Simulation summary

Formula; System; Method; Total spin-up minus spin-down population of the Mg atoms [electrons]; Total spin-up minus spin-down population of the N atoms [electrons]; Total spin-up minus spin-down population of the O atoms [electrons]
MgO; N substituting for O neighboring N substituting for O, +3 charge state, S = 1/2, near-C2v symmetry; DD-PBE0 on HSE06 geometries; 0.09; 0.85; 0.06